- HfGe (space group Pnma): PET-OMat-S (machine-learned potential) formation energy -0.63 eV/atom
- Fe3VSe4 (space group P-43m): PET-OMat-S (machine-learned potential) formation energy -0.30 eV/atom
- ZrSc2Mg (space group P4/mmm): SOGGA formation energy -0.04 eV/atom
- Al6Zn3ZrHf2 (space group C2/m): PBEsol formation energy -0.43 eV/atom
- TiZr4S3Se7 (space group P3m1): r2SCAN+rVV10 formation energy -1.60 eV/atom
- SnMgTe2 (space group R-3m): LDA formation energy -0.51 eV/atom
- InAgAuSn (space group I-4m2): r2SCAN-L formation energy 0.04 eV/atom
- NbTaSnS5O (space group Cm): revTPSS (remark: doubtful: it includes the strain energy of another functional's geometry) formation energy -0.90 eV/atom
- Ga3In2P3O3 (space group Pmm2): HSE06 (remark: doubtful: it includes the strain energy of another functional's geometry) formation energy -0.88 eV/atom
- CaScTeSe (space group R3m): r2SCAN-L (remark: doubtful: it includes the strain energy of another functional's geometry) formation energy -1.69 eV/atom
- La2SbTe (space group P4/mmm): PBEsol formation energy -1.47 eV/atom
- W2Si3C5 (space group R3m): HSE06 formation energy 0.14 eV/atom
- SnGeSi8 (space group Cm): N12 formation energy 0.06 eV/atom
- Na2Rb2SeTe (space group P4mm): HSE06 formation energy -1.15 eV/atom
- Pt2Hf (space group I4/mmm): r2SCAN+SOC formation energy -1.07 eV/atom
- Al2InGaO6 (space group P-3m1): SevenNet-l3i5 (machine-learned potential) formation energy -2.32 eV/atom